crystal, space group, system, method, mean electron effective mass [electron masses]
tetragonal Be2GaPN4, #121, -, "HSE06 with spin-orbit coupling where it matters, over all directions", 0.36
ilmenite-type lithium metaarsenate, -, -, "r2SCAN+rVV10, without spin-orbit coupling, over all directions", 0.56
orthorhombic Be2Si3CN4, #22, -, DFT (r2SCAN), 0.36
orthorhombic Cd2BeTe3, #36, carriers: electrons, "HSE06 with spin-orbit coupling where it matters, over all directions", 0.15
monoclinic Ag3InF6, #14, -, r2SCAN+rVV10, 0.45
perovskite zinc metagermanate, #62, -, "HSE06 with spin-orbit coupling where it matters, over all directions", 0.27
orthorhombic BaSi4O9, #40, carriers: electrons, "HSE06 with spin-orbit coupling where it matters, over all directions", 0.51
BaNb2O6, Pmma, -, "HSE06 with spin-orbit coupling where it matters, over all directions", 0.65
LiTiO(AsO4), P21/c, -, "r2SCAN+rVV10, without spin-orbit coupling, over all directions", 4.36
trigonal Mg3Be8Al6GeSiN16, #156, -, "r2SCAN, without spin-orbit coupling", 0.62
Li5Ga4Al11O10N10, Pmc21, -, DFT (r2SCAN), 0.41
tetragonal Li3Zn2Be2Al3S10, #122, -, "r2SCAN, without spin-orbit coupling, over all directions", 0.41